Calculated properties

Formula, Space group, System, Method, Electron affinity [eV]
CuAgCs2Br6(100) surface, "I4/mmm, No. 139", thickness t = 14.8 Å, PBEsol, 5.70
Li2Ba2SbBi(11-20) surface, "P-6m2, No. 187", thickness t = 4.9 Å, HSE06, 1.94